C8H16MnN8O6 (P21/c, no. 14)
functional: r²SCAN+rVV10
magnetisation: 0.16 T

yttrium scandium indium sulfide (Y2ScInS6) (R3, no. 146)
functional: r2SCAN meta-GGA
elastic constant (C11): 120 GPa
elastic constant (C12): 69.4 GPa
elastic constant (C13): 55.4 GPa
elastic constant (C33): 103 GPa
elastic constant (C44): 27.5 GPa
elastic constant (C14): 0.6 GPa

barium yttrium tungsten oxide (Ba2YWO6) (R-3m, no. 166)
functional: r²SCAN+U
computed least direct gap: 1.42 eV
computed band gap with spin-orbit coupling: 0.90 eV

Pt2O3 (platinum sesquioxide) (Cmmm, no. 65)
functional: HSE06 hybrid DFT
computed band gap: 0.00 eV

RaSrPdF6 (Aea2)
functional: r²SCAN with spin–orbit coupling
valence spin splitting: 1 meV
conduction spin splitting: 5 meV

LaPtSb (F-43m)
functional: r²SCAN+rVV10
volume: 26.3 Å³ per atom

NdNiB5O10 (P21/c, no. 14)
functional: r²SCAN+U
electrons per atom (filled shells, O 2p): 4.9
band centre from the valence band top (filled shells, O 2p): -3.17 eV

Ta-Ga-Al compound TaGa2Al (I4/mmm, no. 139)
functional: r2SCAN meta-GGA
interband ε2 (0.5 eV): 8.9
interband ε2 (0.75 eV): 9.0
interband ε2 (1 eV): 11
interband ε2 (1.25 eV): 13
interband ε2 (1.5 eV): 23
interband ε2 (2 eV): 23

C12H20Cl2N2O2Pd (P21, no. 4)
functional: r²SCAN+rVV10 shifted to the HSE06 gap
refractive index at long wavelengths: 1.71
electronic permittivity: 2.93
refractive index at 589 nm: 1.75
birefringence at long wavelengths: 0.117
birefringence at 589 nm: 0.139
Abbe number: 23

Mg-Ni-Ga compound Mg4NiGa3 (Pmm2, no. 25)
functional: r2SCAN meta-GGA
absorption of a small sphere in water (400 to 700 nm): 11 μm²/μm³
absorption of a small sphere in water (700 to 1350 nm): 3.3 μm²/μm³

LiScPo2 (P-3m1, no. 164)
functional: r²SCAN+rVV10
electron mass (in the ab plane): 0.52 m_e
electron mass (along c): 1.7 m_e

RaH2SiP4O14 (P-1)
functional: r2SCAN meta-GGA
formation energy: -2.41 eV per atom